First-principles data

We ran LDA on perovskite CaTiO3 ((001) film at -2% biaxial strain, space group Pm, pseudocubic axes a ≤ b, single domain at 0 K and fixed strain) (remark: the same calculation in r2SCAN+rVV10 missed its lab check; seems to include a switch that may be irreversible; the cell is polar, so this may be a frozen ferroelectric's response; r2SCAN+rVV10 overestimates undoped CaTiO3's permittivity) and found that its permittivity between fields of ±1 MV/cm (normal to the film) is 253, its polarization induced by 1 MV/cm (normal to the film, in the stiffer sense) is 7.59 μC/cm² and its energy density stored at 1 MV/cm (normal to the film, in the stiffer sense) is 3.32 J/cm³.
We ran LDA on Ruddlesden-Popper Sr2ZrO4 ((001) film at 0% biaxial strain, space group P42/ncm, the ideal Ruddlesden-Popper cell's axes a ≤ b, single domain at 0 K and fixed strain) (remark: not checked against measurements) and found that its permittivity between fields of ±1 MV/cm (normal to the film) is 14.6, its polarization induced by 1 MV/cm (normal to the film) is 1.21 μC/cm² and its energy density stored at 1 MV/cm (normal to the film) is 0.60 J/cm³.
We ran r²SCAN+rVV10 with PBEsol's Born charges and ε∞ on a (110) superlattice of rutile TiO2 and SiO2 (1 and 3 cation planes in turn, stress-free, space group Pmm2, the ideal rutile cell's axes a ≤ b, single domain at 0 K and fixed strain) (remark: this method missed its lab check; undoped rutile TiO2 comes out much too soft) and found that its permittivity between fields of ±1 MV/cm (normal to the layers) is 16.4, its polarization induced by 1 MV/cm (normal to the layers) is 1.37 μC/cm² and its energy density stored at 1 MV/cm (normal to the layers) is 0.68 J/cm³.
When perovskite SrCeO3 (stress-free, space group Pnma, pseudocubic axes a ≤ b ≤ c, single domain at 0 K and fixed strain) is calculated with r²SCAN+rVV10 with PBEsol's Born charges and ε∞ (remark: not checked against measurements), the permittivity between fields of ±1 MV/cm (along a) is 33.3, the polarization induced by 1 MV/cm (along a) is 2.86 μC/cm² and the energy density stored at 1 MV/cm (along a) is 1.45 J/cm³.
When rutile TiO2 with 1 Zr for Ti in 8 formula units ((101) film clamped to the lattice of IrO2, space group P-1, the ideal rutile cell's axes, single domain at 0 K and fixed strain) is calculated with LDA (remark: the same calculation in r2SCAN+rVV10 missed its lab check; for one orientation of the dopants; its symmetry isn't settled; undoped rutile TiO2 comes out much too soft), the permittivity between fields of ±1 MV/cm (normal to the film) is 231, the polarization induced by 1 MV/cm (normal to the film) is 20.41 μC/cm² and the energy density stored at 1 MV/cm (normal to the film) is 7.73 J/cm³.
We ran LDA on rutile-type TiO2 with 1 substitutional Be on the Ti sublattice and 2 interstitial H per 16-formula-unit cell (most stable configuration found, fully relaxed cell, P1 symmetry, parent rutile axes a ≤ b, monodomain response at 0 K and fixed strain) (remark: the same calculation in r2SCAN+rVV10 missed its lab check; the rutile cell is partly reconstructed; the rutile cell can't hold a distortion that may lower it; the cell is polar, so this may be a frozen ferroelectric's response; undoped rutile TiO2 comes out much too soft) and found that its permittivity between fields of ±1 MV/cm (along c) is 153, its polarization induced by 1 MV/cm (along c, in the stiffer sense) is 13.13 μC/cm², its energy density stored at 1 MV/cm (along c, in the stiffer sense) is 6.26 J/cm³, its polarization induced by 1 MV/cm (along c, in the softer sense) is 13.74 μC/cm² and its energy density stored at 1 MV/cm (along c, in the softer sense) is 6.60 J/cm³.
When rock-salt MgO ((111) film at +2% biaxial strain, space group R-3m, pseudocubic axes a ≤ b ≤ c, single domain at 0 K and fixed strain) is calculated with r²SCAN+rVV10 with PBEsol's Born charges and ε∞ (remark: not checked against measurements; r2SCAN+rVV10 misses the rise in permittivity seen in real (Be,Mg)O films), the permittivity between fields of ±1 MV/cm (normal to the film) is 10.4, the polarization induced by 1 MV/cm (normal to the film) is 0.83 μC/cm² and the energy density stored at 1 MV/cm (normal to the film) is 0.42 J/cm³.
We ran r²SCAN+rVV10 with PBEsol's Born charges and ε∞ on a superlattice built from repeated rutile TiO2/SnO2 (100) bilayers (layers alternately 5 and 1 cation planes thick, stress-free, space group P2/m, axes in the ideal rutile setting, mechanically clamped single-domain response at 0 K) (remark: this method missed its lab check; the rutile cell can't hold a distortion that may lower it; functionals disagree on whether it's polar; undoped rutile TiO2 comes out much too soft) and found that its permittivity between fields of ±1 MV/cm (normal to the layers) is 58.7, its polarization induced by 1 MV/cm (normal to the layers) is 5.11 μC/cm² and its energy density stored at 1 MV/cm (normal to the layers) is 2.55 J/cm³.
We ran PBEsol on Ruddlesden-Popper Ba3Sn2O7 (stress-free, space group I4/mmm, the ideal Ruddlesden-Popper cell's axes a ≤ b, single domain at 0 K and fixed strain) (remark: not checked against measurements) and found that its permittivity between fields of ±1 MV/cm (along b) is 22.2, its polarization induced by 1 MV/cm (along b) is 1.88 μC/cm² and its energy density stored at 1 MV/cm (along b) is 0.94 J/cm³.
When layered perovskite Sr4Ti3O10 (Ruddlesden-Popper type) with Ca occupying 4 of the Sr sites in every 2 formula units (lowest arrangement found, stress-free, space group Aea2, the ideal Ruddlesden-Popper cell's axes a ≤ b, single domain at 0 K and fixed strain) is calculated with LDA (remark: the same calculation in r2SCAN+rVV10 missed its lab check; the Ruddlesden-Popper cell can't hold tilts that may lower it; the cell is polar, so this may be a frozen ferroelectric's response), the permittivity between fields of ±1 MV/cm (along b) is 88.6, the polarization induced by 1 MV/cm (along b, in the stiffer sense) is 6.77 μC/cm², the energy density stored at 1 MV/cm (along b, in the stiffer sense) is 3.19 J/cm³, the polarization induced by 1 MV/cm (along b, in the softer sense) is 8.74 μC/cm² and the energy density stored at 1 MV/cm (along b, in the softer sense) is 4.51 J/cm³.
When a superlattice built from repeated rutile TiO2/HfO2 (100) bilayers (3 and 1 cation planes in turn, stress-free, space group P2, the ideal rutile cell's axes, single domain at 0 K and fixed strain) is calculated with PBEsol (remark: the same calculation in r2SCAN+rVV10 missed its lab check; the cell is polar, so this may be a frozen ferroelectric's response; undoped rutile TiO2 comes out much too soft), the permittivity between fields of ±1 MV/cm (normal to the layers) is 63.4, the polarization induced by 1 MV/cm (normal to the layers) is 5.52 μC/cm² and the energy density stored at 1 MV/cm (normal to the layers) is 2.73 J/cm³.
We ran PBEsol on perovskite-type CdSnO3 (equilibrium Pnma lattice, pseudocubic a, b, c from shortest to longest, single domain under constant strain at 0 K) (remark: not checked against measurements; the gap is narrow, which makes responses unsure) and found that its permittivity between fields of ±1 MV/cm (along c) is 90.2, its polarization induced by 1 MV/cm (along c) is 7.89 μC/cm² and its energy density stored at 1 MV/cm (along c) is 3.54 J/cm³.
When rutile TiO2 with 2 Ti replaced by Ga and 1 oxygen vacancy in a supercell of 8 formula units (most stable candidate in the search, 0% biaxially strained (001) layer with Cm symmetry, rutile prototype axes with b ≥ a, monodomain at 0 K with no strain relaxation) is calculated with r²SCAN+rVV10 with PBEsol's Born charges and ε∞ (remark: this method missed its lab check; functionals disagree on whether it's polar; undoped rutile TiO2 comes out much too soft), the permittivity between fields of ±1 MV/cm (normal to the film) is 54.6, the polarization induced by 1 MV/cm (normal to the film, in the stiffer sense) is 4.63 μC/cm² and the energy density stored at 1 MV/cm (normal to the film, in the stiffer sense) is 2.28 J/cm³.
We ran PBEsol on an anatase TiO2 supercell of 8 formula units with 4 Sc and 4 Ta substituting for Ti (most stable configuration found, cell and ions fully relaxed, P2/c symmetry, ideal anatase axes (a ≤ b), single-domain response at fixed strain, T = 0 K) (remark: the same calculation in r2SCAN+rVV10 missed its lab check) and found that its permittivity between fields of ±1 MV/cm (along b) is 16.4, its polarization induced by 1 MV/cm (along b) is 1.36 μC/cm² and its energy density stored at 1 MV/cm (along b) is 0.68 J/cm³.
We ran PBEsol on perovskite SrZrO3 ((001) film at -2% biaxial strain, space group P21/m, pseudocubic axes a ≤ b, single domain at 0 K and fixed strain) (remark: not checked against measurements) and found that its permittivity between fields of ±1 MV/cm (normal to the film) is 46.2, its polarization induced by 1 MV/cm (normal to the film) is 4.00 μC/cm² and its energy density stored at 1 MV/cm (normal to the film) is 1.95 J/cm³.
We ran PBEsol on perovskite-type NdAlO3 (equilibrium Pnma lattice, pseudocubic a, b, c from shortest to longest, single domain under constant strain at 0 K) (remark: not checked against measurements; functionals give different space groups) and found that its permittivity between fields of ±1 MV/cm (along c) is 23.0, its polarization induced by 1 MV/cm (along c) is 1.95 μC/cm² and its energy density stored at 1 MV/cm (along c) is 0.97 J/cm³.
We ran PBEsol on perovskite-type SrTiO3 (SG R3c, relaxed to stress = 0, apc ≤ bpc ≤ cpc, 1 domain, 0 K, const. strain) (remark: the same calculation in r2SCAN+rVV10 missed its lab check; functionals disagree on whether it's polar; the soft mode is very sensitive to the pseudopotentials; seems to include a switch that may be irreversible; the cell is polar, so this may be a frozen ferroelectric's response; its symmetry isn't settled; omits the quantum motion that keeps real SrTiO3 non-polar) and found that its permittivity between fields of ±1 MV/cm (along c) is 267, its polarization induced by 1 MV/cm (along c, in the stiffer sense) is 10.73 μC/cm², its energy density stored at 1 MV/cm (along c, in the stiffer sense) is 4.30 J/cm³, its polarization induced by 1 MV/cm (along c, in the softer sense) is 36.39 μC/cm² and its energy density stored at 1 MV/cm (along c, in the softer sense) is 5.44 J/cm³.
When perovskite-phase SrTiO3 with Ge occupying 1 of the Ti sites in 4 formula units (SG P4/m, relaxed to stress = 0, apc ≤ bpc ≤ cpc, 1 domain, 0 K, const. strain) is calculated with r²SCAN+rVV10 with PBEsol's Born charges and ε∞ (remark: this method missed its lab check; omits the quantum motion that keeps real SrTiO3 non-polar), the permittivity between fields of ±1 MV/cm (along b) is 111, the polarization induced by 1 MV/cm (along b) is 9.75 μC/cm² and the energy density stored at 1 MV/cm (along b) is 4.10 J/cm³.
When rutile TiO2 with 2 Ti replaced by Al and 1 oxygen vacancy in a supercell of 16 formula units (pseudomorphic (100) film on RuO2, lowest-energy arrangement identified, space group P1, parent rutile axes, single-domain constant-strain response at 0 K) is calculated with LDA (remark: the same calculation in r2SCAN+rVV10 missed its lab check; the rutile cell can't hold a distortion that may lower it; the cell is polar, so this may be a frozen ferroelectric's response; undoped rutile TiO2 comes out much too soft), the permittivity between fields of ±1 MV/cm (normal to the film) is 69.3, the polarization induced by 1 MV/cm (normal to the film, in the stiffer sense) is 5.90 μC/cm² and the energy density stored at 1 MV/cm (normal to the film, in the stiffer sense) is 2.89 J/cm³.
We ran PBEsol on rutile TiO2 with 1 Ca for Ti and 2 F for O in 16 formula units (lowest arrangement found, stress-free, space group P1, the ideal rutile cell's axes a ≤ b, single domain at 0 K and fixed strain) (remark: the same calculation in r2SCAN+rVV10 missed its lab check; the rutile cell can't hold a distortion that may lower it; undoped rutile TiO2 comes out much too soft) and found that its permittivity between fields of ±1 MV/cm (along c) is 320, its polarization induced by 1 MV/cm (along c, in the stiffer sense) is 25.76 μC/cm², its energy density stored at 1 MV/cm (along c, in the stiffer sense) is 10.32 J/cm³, its polarization induced by 1 MV/cm (along c, in the softer sense) is 30.79 μC/cm² and its energy density stored at 1 MV/cm (along c, in the softer sense) is 13.27 J/cm³.
When Ruddlesden-Popper-type Sr3Ti2O7 with 2 La and 2 Sc substituting for Sr and Ti, respectively, per 2 formula units (lowest arrangement found, stress-free, space group P-1, the ideal Ruddlesden-Popper cell's axes a ≤ b, single domain at 0 K and fixed strain) is calculated with LDA (remark: the same calculation in r2SCAN+rVV10 missed its lab check), the permittivity between fields of ±1 MV/cm (along a) is 37.5, the polarization induced by 1 MV/cm (along a) is 3.23 μC/cm² and the energy density stored at 1 MV/cm (along a) is 1.61 J/cm³.
When rutile TiO2 with 1 Ti replaced by Mg and 1 oxygen vacancy in a supercell of 16 formula units (most stable arrangement identified, unstressed, Cm (No. 8), ideal rutile frame with a ≤ b, mechanically clamped monodomain at 0 K) is calculated with LDA (remark: the same calculation in r2SCAN+rVV10 missed its lab check; undoped rutile TiO2 comes out much too soft), the permittivity between fields of ±1 MV/cm (along b) is 117, the polarization induced by 1 MV/cm (along b, in the stiffer sense) is 9.92 μC/cm², the energy density stored at 1 MV/cm (along b, in the stiffer sense) is 4.64 J/cm³, the polarization induced by 1 MV/cm (along b, in the softer sense) is 10.69 μC/cm² and the energy density stored at 1 MV/cm (along b, in the softer sense) is 5.06 J/cm³.
We ran PBEsol on a TiO2/GeO2 superlattice (anatase structure, (001) orientation) (3 and 1 cation planes in turn, stress-free, space group P-4m2, the ideal anatase cell's axes a ≤ b, single domain at 0 K and fixed strain) (remark: the same calculation in r2SCAN+rVV10 missed its lab check) and found that its permittivity between fields of ±1 MV/cm (normal to the layers) is 18.2, its polarization induced by 1 MV/cm (normal to the layers) is 1.52 μC/cm² and its energy density stored at 1 MV/cm (normal to the layers) is 0.77 J/cm³.
We ran LDA on an anatase TiO2 supercell of 12 formula units with 2 Ti replaced by B and 1 O vacancy (lowest in energy of the arrangements tried, relaxed to σij = 0, P1 space group, ideal anatase frame with a ≤ b, one domain, fixed-strain response at 0 K) (remark: the same calculation in r2SCAN+rVV10 missed its lab check) and found that its permittivity between fields of ±1 MV/cm (along b) is 32.1, its polarization induced by 1 MV/cm (along b, in the stiffer sense) is 2.75 μC/cm², its energy density stored at 1 MV/cm (along b, in the stiffer sense) is 1.37 J/cm³, its polarization induced by 1 MV/cm (along b, in the softer sense) is 2.75 μC/cm² and its energy density stored at 1 MV/cm (along b, in the softer sense) is 1.38 J/cm³.